zinc-blende CdS (F-43m), interstitial Zn / DD-RSH-CAM + a hydrogenic model with r2SCAN's band mass (remark: a lower state may be missing; this method missed its lab check) / (1+/2+) double donor level above the valence band: 2.57 eV / (1+/2+) double donor level below the conduction band: 0.11 eV / (0/1+) donor level above the valence band: 2.65 eV / (0/1+) donor level below the conduction band: 0.03 eV
diamond cubic Si, pair made of the hydrogen interstitial and the carbon interstitial, in its lowest form at each charge / HSE06 / (0/1+) donor level above the valence band: 0.57 eV / shift per unit pressure of the (+1/0) defect level measured from the valence band edge, E_T − E_V: -11 meV/GPa / ∂(E_CBM − ε(+1/0))/∂P: -7 meV/GPa
isolated titanium adatom on an unsupported 2H-WTe2 monolayer / rev-vdW-DF2 (remark: such values missed their lab check) / (1+/2+) double donor level above the valence band: -1.12 eV / (1+/2+) double donor level below the conduction band: 2.21 eV / (+2/+1) charge transition level relative to the vacuum level: -6.01 eV
Cl on N's site in free-standing monolayer ZrNCl (β) / r2SCAN+rVV10 (remark: depends on the cell's size; a carrier spreads over the cell; such values missed their lab check) / (1+/2+) double donor level above the valence band: 1.28 eV / (1+/2+) double donor level below the conduction band: 0.91 eV / (+2/+1) charge transition level relative to the vacuum level: -5.67 eV
diamond (C), platinum on a lattice site / G0W0@r2SCAN + r2SCAN relaxation energies (remark: spin-orbit coupling matters here, and is left out; less sure for a partly filled d or f shell; the host's gap may be too narrow; not converged with the cell's size; not checked against measurements) / (0/1+) donor level above the valence band: 2.86 eV
bixbyite In2O3, substitutional silver impurity at the indium site, on the 24d site with 6 O neighbours at a mean 2.19 Å / r2SCAN with HSE06 band edges (remark: less sure for a partly filled d or f shell; the host's gap may be too narrow) / (0/1+) donor level above the valence band: 1.17 eV / (0/1+) donor level below the conduction band: 1.43 eV / (1-/0) acceptor level above the valence band: 2.22 eV / (1-/0) acceptor level below the conduction band: 0.38 eV
Ti on W's site in free-standing monolayer 2H-WSe2 / dielectric-dependent range-separated hybrid r2SCAN (remark: such values missed their lab check) / (2-/1-) double acceptor level above the valence band: 1.91 eV / (2-/1-) double acceptor level below the conduction band: 0.67 eV / (-1/-2) charge transition level relative to the vacuum level: -3.86 eV
2H-MoTe2 (P6_3/mmc, hexagonal), fluorine interstitial / r2SCAN+rVV10 with HSE06 band edges (remark: a lower state may be missing) / (1-/1+) transition level above the valence band: 0.21 eV / (1-/1+) transition level below the conduction band: 0.98 eV
cubic AlAs, substitutional barium impurity at the aluminum site / DD-RSH-CAM (remark: this method missed its lab check) / (1-/0) acceptor level above the valence band: 1.27 eV / (1-/0) acceptor level below the conduction band: 0.96 eV
ordered Sc0.125Al0.875N (Cm, monoclinic), substitutional cobalt impurity at the aluminum site, an ordered alloy, on the 2a site with 4 N neighbours at a mean 1.91 Å / DD-RSH-CAM (remark: less sure for a partly filled d or f shell; this method missed its lab check) / (0/1+) donor level above the valence band: 0.83 eV / (0/1+) donor level below the conduction band: 5.18 eV / (1-/0) acceptor level above the valence band: 2.39 eV / (1-/0) acceptor level below the conduction band: 3.63 eV
Bi_Cl in free-standing monolayer BiOCl / r2SCAN+rVV10 + SOC (remark: such values missed their lab check) / (1+/2+) double donor level above the valence band: 1.37 eV / (1+/2+) double donor level below the conduction band: 1.48 eV / (+2/+1) charge transition level relative to the vacuum level: -6.37 eV / (0/1+) donor level above the valence band: 1.86 eV / (0/1+) donor level below the conduction band: 0.99 eV / (+1/0) charge transition level relative to the vacuum level: -5.88 eV
3C-SiC (F-43m), B on C's site next to a vacancy of C, in its lowest form at each charge / DD-r2SCAN (remark: not checked against measurements) / (1-/0) acceptor level above the valence band: 2.27 eV / shift per unit pressure of the (0/-1) defect level measured from the valence band edge, E_T − E_V: -3 meV/GPa / ∂(E_CBM − ε(0/-1))/∂P: 2 meV/GPa
an extra Cu atom in amorphous As2Se3, mean over cells' lowest sites / HSE06 on r2SCAN geometries (remark: not checked against measurements; a learned potential made the glass; the guest binds to a flaw of the glass in some cells) / (1-/1+) transition level above the valence band: 0.97 eV
an adatom of Ni on free-standing monolayer 1T-SnSe2 / dielectric-dependent range-separated hybrid r2SCAN (remark: the defect holds the carrier little better than the perfect sheet does; such values missed their lab check) / (1+/2+) double donor level above the valence band: -0.21 eV / (1+/2+) double donor level below the conduction band: 2.58 eV / (+2/+1) charge transition level relative to the vacuum level: -7.26 eV
wurtzite GaN, substitutional sodium impurity at the gallium site, in its lowest form at each charge / DD-r2SCAN (remark: not checked against measurements) / (2-/1-) double acceptor level above the valence band: 1.58 eV / shift per unit pressure of the (-1/-2) defect level measured from the valence band edge, E_T − E_V: 1 meV/GPa / ∂(E_CBM − ε(-1/-2))/∂P: 37 meV/GPa
tungstenite (WS2) (P6_3/mmc, hexagonal), substitutional sodium impurity at the tungsten site / r2SCAN+rVV10 with HSE06 band edges / (1-/0) acceptor level above the valence band: 0.29 eV / (1-/0) acceptor level below the conduction band: 1.29 eV / (2-/1-) double acceptor level above the valence band: 1.00 eV / (2-/1-) double acceptor level below the conduction band: 0.58 eV
B-Ta2O5, substitutional arsenic impurity at the oxygen site, on the 8f site with 2 Ta neighbours at a mean 1.92 Å / r2SCAN with HSE06 band edges (remark: the host's gap is unsure; this method missed its lab check) / (1-/3+) transition level above the valence band: 3.58 eV / (1-/3+) transition level below the conduction band: 1.16 eV
Pb substituting for Sn in free-standing monolayer 1T-SnS2 / r2SCAN+rVV10 + SOC (remark: such values missed their lab check) / (0/2+) transition level above the valence band: -0.32 eV / (0/2+) transition level below the conduction band: 2.27 eV / (+2/0) charge transition level relative to the vacuum level: -7.43 eV
Zn_Sn in free-standing puckered monolayer SnS / rev-vdW-DF2 (remark: one charge is never the lowest in HSE06 (negative U); such values missed their lab check) / (1-/0) acceptor level above the valence band: 1.77 eV / (1-/0) acceptor level below the conduction band: -0.26 eV / (0/-1) charge transition level relative to the vacuum level: -3.02 eV / (2-/1-) double acceptor level above the valence band: 1.80 eV / (2-/1-) double acceptor level below the conduction band: -0.29 eV / (-1/-2) charge transition level relative to the vacuum level: -2.99 eV
Cu substituting for Zr in free-standing monolayer 1T-ZrS2 / dielectric-dependent range-separated hybrid r2SCAN (remark: such values missed their lab check) / (1-/0) acceptor level above the valence band: 1.52 eV / (1-/0) acceptor level below the conduction band: 1.34 eV / (0/-1) charge transition level relative to the vacuum level: -5.99 eV / (2-/1-) double acceptor level above the valence band: 1.67 eV / (2-/1-) double acceptor level below the conduction band: 1.19 eV / (-1/-2) charge transition level relative to the vacuum level: -5.84 eV
InGaZnO4 (P2/m), vacancy of O, with its cations ordered, on the O site with 3 In + 1 Zn neighbours at a mean 2.12 Å, net spin 0 μB at charge +2 and 1 μB at charge +1, in a metastable form at charge +2 / r2SCAN (remark: one charge is never the lowest (negative U); this method missed its lab check) / (1+/2+) double donor level above the valence band: 1.60 eV / (1+/2+) double donor level below the conduction band: 0.19 eV
substitutional Hf–S vacancy complex, with Hf at the Mo site, in freestanding monolayer 2H-MoS2 / r2SCAN+rVV10 (remark: such values missed their lab check) / (0/1+) donor level above the valence band: -0.21 eV / (0/1+) donor level below the conduction band: 1.97 eV / (+1/0) charge transition level relative to the vacuum level: -6.37 eV / (1-/0) acceptor level above the valence band: 0.73 eV / (1-/0) acceptor level below the conduction band: 1.04 eV / (0/-1) charge transition level relative to the vacuum level: -5.43 eV
monoclinic HfO2, palladium interstitial / HSE06 (remark: a lower state may be missing; less sure for a partly filled d or f shell; the host's gap may be too narrow; this method missed its lab check) / (2-/0) transition level above the valence band: 5.00 eV / (2-/0) transition level below the conduction band: 0.68 eV
cuprite (Cu2O), substitutional titanium impurity at the copper site / r2SCAN with HSE06 band edges (remark: spin-orbit coupling matters here, and is left out; less sure for a partly filled d or f shell; this method missed its lab check) / (1+/2+) double donor level above the valence band: 0.84 eV / (1+/2+) double donor level below the conduction band: 1.20 eV
intralayer C interstitial in free-standing monolayer 1T-PtSe2 / dielectric-dependent range-separated hybrid r2SCAN (remark: the same atoms are lower as another defect; such values missed their lab check) / (0/1+) donor level above the valence band: 0.82 eV / (0/1+) donor level below the conduction band: 1.65 eV / (+1/0) charge transition level relative to the vacuum level: -5.62 eV / (1-/0) acceptor level above the valence band: 1.79 eV / (1-/0) acceptor level below the conduction band: 0.69 eV / (0/-1) charge transition level relative to the vacuum level: -4.65 eV
AlSb (F-43m, cubic), zinc interstitial / DD-RSH-CAM (remark: a charge may not be stable; a lower state may be missing; spin-orbit coupling matters here, and is left out; this method missed its lab check) / (1+/2+) double donor level above the valence band: 0.15 eV / (1+/2+) double donor level below the conduction band: 1.64 eV
WO3 (P2_1/c, monoclinic), substitutional niobium impurity at the tungsten site / DD-RSH-CAM (remark: less sure for a partly filled d or f shell; this method missed its lab check) / (2+/3+) triple donor level above the valence band: 1.18 eV / (2+/3+) triple donor level below the conduction band: 2.71 eV
an adatom of Ti on free-standing monolayer 1T-ZrSe2 / r2SCAN+rVV10 + SOC (remark: such values missed their lab check) / (1+/2+) double donor level above the valence band: 0.10 eV / (1+/2+) double donor level below the conduction band: 0.59 eV / (+2/+1) charge transition level relative to the vacuum level: -5.73 eV / (0/1+) donor level above the valence band: 0.48 eV / (0/1+) donor level below the conduction band: 0.21 eV / (+1/0) charge transition level relative to the vacuum level: -5.35 eV
baddeleyite (ZrO2), chromium interstitial / r2SCAN with HSE06 band edges (remark: a lower state may be missing; less sure for a partly filled d or f shell; an unsure finite-size correction; the carriers may be the host's own; a charge may not be stable; the host's gap may be too narrow) / (4+/5+) transition level above the valence band: 0.41 eV / (4+/5+) transition level below the conduction band: 4.80 eV
extra Ba atom in fluorosilicate glass (SiOF) with 7% F, mean over cells' lowest sites / HSE06 on r2SCAN geometries (remark: not checked against measurements; the glass is a bond-switching model) / (0/2+) transition level above the valence band: 5.08 eV
wurtzite InN, iron interstitial / r2SCAN with HSE06 band edges (remark: an unsure finite-size correction; a lower state may be missing; less sure for a partly filled d or f shell; a charge may not be stable; this method missed its lab check) / (2+/3+) triple donor level above the valence band: 0.11 eV / (2+/3+) triple donor level below the conduction band: 0.57 eV
ordered Hf0.5Zr0.5O2 (P-1, triclinic), substitutional chromium impurity at the hafnium site, an ordered alloy / DD-RSH-CAM (remark: less sure for a partly filled d or f shell; this method missed its lab check) / (2-/1-) double acceptor level above the valence band: 4.97 eV / (2-/1-) double acceptor level below the conduction band: 1.55 eV